Computed values

We ran HSE06 on r²SCAN+rVV10 geometries on orthorhombic antipolar HfO2 (space group No. 61, Pbca) containing aluminum on 6.25% and niobium on 6.25% of its cation sites (zero stress, one Hf28Al2Nb2O64 special quasirandom structure (SQS)) (remark: not checked against measurements) and found that its highest occupied energy level vs. that of the polar Pca2_1 polymorph, aligned on the anions is -0.06 eV and its ΔE_CBM vs polar Pca21 phase (anion alignment) is -0.15 eV.